{"compound": "cubic AuAl2 (purple gold)", "space_group": "Fm-3m, no. 225", "system": "solute Ag atoms, rich limits set by the pure elements or spontaneous vacancies, ignoring other compounds", "method": "PBEsol on r2SCAN geometries", "remark": "the same calculation in r2SCAN missed its lab check", "equilibrium activation energy for diffusion by the Al vacancy mechanism, relative to its most stable site (Au-rich limit) [eV]": 2.10, "equilibrium activation energy Q for diffusion via Al vacancies in the Al-rich limit, measured from its lowest-energy site [eV]": 3.82}
{"compound": "adsorbate-free α-Al2O3(0001)", "system": "band of the rock of CH3 bonded to N (the 4th highest in wavenumber of 4 such; 5 modes per cell) at the reacting site after the step SiMe2(NMe2)2 → SiMe2(NMe2)* + NMe2*, 1.4 nm² cell", "method": "DFT-PBEsol", "remark": "not checked against measurements; other bonds also changed, which the equation doesn't show; the product may have lower forms", "IR band intensity per simulation cell (electric field along the surface normal) [km/mol]": 1.5}
{"compound": "Si (silicon)", "system": "Pt substitutional paired with a Zn substitutional (Pt(Si)–Zn(Si)), charge -1, spin 1/2, about Cs symmetry, nucleus: Pt with 3 Si at 2.32 to 2.34 Å and 1 Zn at 2.54 Å, part of the defect and with the most spin", "method": "PBEsol on HSE06 geometries", "remark": "transition-metal guests' couplings missed their lab check; sensitive to the k-mesh; much of the isotropic part may be the PAW potential's error; rough, as it's sensitive to the k-mesh; the orbital term is left out, and may be large", "isotropic ¹⁹⁵Pt hyperfine coupling constant A_iso [MHz]": -62.3}
{"compound": "Al2SbAs", "space_group": "P-4m2", "system": "S on As's site, an ordered alloy, in the growth that favours it most, with chemical potentials relative to the elements of -2.1 eV for S and -1.22 eV for As", "method": "r2SCAN+rVV10 with HSE06 band edges", "remark": "not checked against measurements", "formation energy in the +1 charge state with the Fermi level at the valence band maximum [eV]": -0.14, "midgap formation energy [eV]": 0.53}
{"compound": "(101) surface of α-cristobalite SiO2 with 4.9 Q³ silanols/nm²", "system": "band of the C-H stretch of CH bonded to two C and Hf (10 modes per cell) at the reacting site after the step O-H* + HfCp2Me2 → O-Hf(C5H5)2Me* + CH4, 1.6 nm² cell", "method": "rev-vdW-DF2", "remark": "such values missed their lab check in r2SCAN+rVV10; the product may have lower forms", "intensity-weighted band center in the harmonic approximation [cm⁻¹]": 3150}
{"compound": "amorphous In-Ga mixed oxide with a molar In-to-Ga ratio of 1:2", "system": "In atom (with a share of the trapped electrons; neighbours O at 2.11, 2.32, 2.35, 2.39 and 2.44 Å; nearest metal In at 2.86 Å; 2.84 Å from the defect) at interstitial H (charge -1; as a hydroxyl; nearest metals Ga at 2.5 Å, Ga at 2.5 Å, Ga at 2.5 Å, Ga at 2.6 Å and In at 2.8 Å)", "method": "r2SCAN ΔSCF", "remark": "not checked against measurements; a learned potential made the glass; metals trap two of the electrons, and in HSE06 such forms are almost never as stable as charge +1; includes a lasting rearrangement of the glass; without the cell's charged background, about 0.2 eV higher per unit of positive charge", "core-electron binding energy shift ΔCEBE of In 3d from the In mean in the defect-free film [eV]": -0.23}
{"compound": "interstitial O near SiO2 on Si-strained Si0.75Ge0.25(001)", "system": "1.8 Å into the Si0.75Ge0.25 from interface 1, bonded to 2 Si at charge 0, bonded to 2 Si at charge -2", "method": "DFT-HSE06", "remark": "one site in one model; its depth differs with its charge", "spin-only total magnetic moment of the supercell, charge state -2 [Bohr magnetons]": 0.00, "d_min of the O atom (bond to Si, q = -2) [Å]": 1.670, "partial charge of the oxygen atom from intrinsic atomic orbitals, charge state -2 [e]": -0.96}
{"compound": "otherwise clean GaN(10-10)", "system": "reaction N2H4(g) + C2H5* → N2H3* + C2H6(g) (exchange with a surface group; the molecule's H atom bonds to the surface group's C atom, and the rest of the molecule stays on the surface) at a surface Ga atom, a neighbouring N bears H, 1.32 nm² cell", "method": "transition-state theory on RPBE//r2SCAN+rVV10", "remark": "not checked against measurements", "log10 of the number of barrier crossings per second per free site from the gas at 1 Torr, 700 °C": -1.7, "log10 of the number of barrier crossings per second per free site from the gas at 1 Torr, 900 °C": -1.1, "log10 of the number of barrier crossings per second per free site from the gas at 1 Torr, 1100 °C": -0.7, "base-10 logarithm of the rate constant (s⁻¹) at 700 °C, with the adsorbed state as the initial state": 4.7, "base-10 logarithm of the rate constant (s⁻¹) at 900 °C, with the adsorbed state as the initial state": 6.2, "base-10 logarithm of the rate constant (s⁻¹) at 1100 °C, with the adsorbed state as the initial state": 7.3}